{"compound": "perovskite BaTiO3:(La,K) with 1 La and 1 K on the Ba sublattice, 8 formula units", "system": "lowest arrangement found, stress-free, space group Cm, pseudocubic axes a ≤ b ≤ c", "method": "PBEsol on r2SCAN+rVV10 geometries", "remark": "not checked against measurements", "mean Born effective charge Z*_aa of La [e]": 4.22, "avg. La Born effective charge (BEC, bb component) [e]": 4.22, "avg. La Born effective charge (BEC, cc component) [e]": 4.22, "mean Born effective charge Z*_aa of Ti [e]": 6.47, "avg. Ti Born effective charge (BEC, bb component) [e]": 6.47, "avg. Ti Born effective charge (BEC, cc component) [e]": 6.31}